Simulation summary

| Compound | Symmetry | Method | Remark | Energy of formation [eV/atom] | experiment |
|---|---|---|---|---|---|
| Bi2Sb4Te9 | P-3m1 | DFT-LDA | doubtful: it includes the strain energy of another functional's geometry | -0.13 | - |
| CaZnSnSe4 | Aem2 | GGA-PBEsol | - | -0.80 | - |
| Sb2Se3 | Pnma | r2SCAN+D4 | doubtful: it includes the strain energy of another functional's geometry | -0.28 | formation enthalpy -128.7 kJ/mol (298.15 K, weighted average of two determinations, calorimetry) |
| AuF4Na | I4/mcm | GGA-PBEsol | - | -1.76 | - |
| ZnGeO3 | C2/m | GGA-PBEsol | - | -1.62 | - |
| Cd3F2BrCl3 | Fmm2 | PET-MAD-S 1.6 (machine-learned potential) | - | -1.55 | - |
| ilmenite-type CdO3Ti | - | r²SCAN | - | -2.57 | formation enthalpy -1186.6 kJ/mol (hexagonal, 298 K) |
| TiIrO4 | I-4m2 | GGA-PBE | - | -1.74 | - |
| AlGa2In3N6 | C2/m | PET-OMat-S (machine-learned potential) | - | -0.01 | - |
| 1T-PdTe2 | - | GGA-PBEsol | - | -0.36 | formation enthalpy -75.75 kJ/mol (298.15 K, solution calorimetry) |
| CN2Ta6 | P-31m | WC | doubtful: it includes the strain energy of another functional's geometry | -0.92 | - |
| ordered NiGe0.5Si0.5 | P2_1/m | GGA-PBE | - | -0.40 | - |
| Al2GaIn9N12 | P31m | DFT-LDA | - | -0.44 | - |
| AlO3Sc | C2/m | SevenNet-l3i5+D3(BJ) (machine-learned potential) | - | -3.33 | - |
| Ag3In8Ni | P422 | SevenNet-0 (machine-learned potential) | - | -0.05 | - |
| CuLaOSb | P4/nmm | SevenNet-0 (machine-learned potential) | - | -1.68 | - |